Calculated properties

Compound, Symmetry, Case, Method, Remark, Formation energy E_f [eV]
La2YLuO6, P21/c, "neutral O vacancy (site 3 of 3), 40-atom cell, from the pure elements", GGA-PBEsol, -, 6.59
Ag₂CuSn, "P4/mmm, No. 123", "neutral Cu-on-Sn antisite (Cu_Sn), 32-atom cell, from the pure elements", rVV10, doubtful: it includes the strain energy of another functional's geometry, -0.24
Ti₈Ru₃Pd, "P4/mmm, No. 123", "neutral Ti-on-Ru antisite (Ti_Ru) (site 2 of 2), 48-atom cell, from the pure elements", PET-MAD-S 1.6 (machine-learned potential), -, 2.26
NaCaLuH₆, "P6̄, No. 174", "neutral interstitial He (Heᵢ), 27-atom cell, from the pure elements", GGA-PBEsol, -, 0.80
IrPd₃Ni₄Si₈, "Cm, No. 8", "neutral Pd monovacancy (V_Pd) (next to 2 Ni, 2 Pd and 6 Si), 32-atom cell, from the pure elements", HSE, doubtful: it includes the strain energy of another functional's geometry, 2.46
Mg₃LaAl₈, "P3, No. 143", "neutral Mg-on-Al antisite (Mg_Al) (site 2 of 4), 36-atom cell, from the pure elements", PET-OMAD-S (machine-learned potential), -, 0.25
RhPoBr, -, "neutral Po vacancy in a sheet, 36-atom cell, from the pure elements", r²SCAN, -, 2.95
Mo₈P₅, "Pm, No. 6", "neutral P monovacancy (V_P) (site 3 of 5), 26-atom cell, Mo-rich", DFT-LDA, doubtful: it includes the strain energy of another functional's geometry, 2.17
CaLaNi₄In₂, "Pmm2, No. 25", "neutral La-on-In antisite (La_In) (site 1 of 2), 32-atom cell, from the pure elements", BLYP, doubtful: it includes the strain energy of another functional's geometry, 1.24
Zr2Te, C2/m, "neutral Zr-on-Te antisite (site 2 of 2), 36-atom cell, Zr-rich", GGA-PBEsol, -, 1.45
Pd9Au2Zn, P4/mmm, "neutral Pd-on-Au antisite, 24-atom cell, from the pure elements", OFR2, doubtful: it includes the strain energy of another functional's geometry, 0.25
KBiS2, P-3m1, "neutral Bi vacancy, 36-atom cell, from the pure elements", HSE, doubtful: it includes the strain energy of another functional's geometry, 5.10
HfAuAg, "P4/nmm, No. 129", "neutral Hf monovacancy (V_Hf), 24-atom cell, from the pure elements", PET-OMat-S (machine-learned potential), -, 3.04
Ca₂MnWN₄, "Pmn2₁, No. 31", "neutral Mn-on-Ca antisite (Mn_Ca), 32-atom cell, from the pure elements", r2SCAN+rVV10, doubtful: it includes the strain energy of another functional's geometry, 2.13
In2Ga2Se3Te, Pm, "neutral Se vacancy (site 2 of 6), 32-atom cell, from the pure elements", r2SCAN-L, doubtful: it includes the strain energy of another functional's geometry, 2.36
KH3Cu2P2O8F2, C2/m, "neutral O vacancy (site 2 of 3), 36-atom cell, from the pure elements", r²SCAN, -, 4.24